Simulation summary

Task: estimate the harmonic transition-state theory on r2SCAN+rVV10//rev-vdW-DF2 result for the reaction Rh(CH2CHCHCH2)(Cp)* → Rh(CH2CHCCH2)(Cp)* + H* on Rh(111) precovered with 1.9 (Cp) per nm² (1.57 nm² cell) (remark: the same calculation in rev-vdW-DF2 missed its lab check on clean surfaces' barriers; an adsorbate's ring lies on the surface, and has nearly left its metal; an adsorbed state may be short-lived; DFT didn't follow the whole path; the slab's lower magnetic state isn't used; may be too fast, as any rise to the separated fragments isn't counted).
Answer: log10 of the forward rate constant in s⁻¹ (200 °C) 7.5, log10 of the forward rate constant in s⁻¹ (300 °C) 8.3 and log10 of the forward rate constant in s⁻¹ (400 °C) 8.9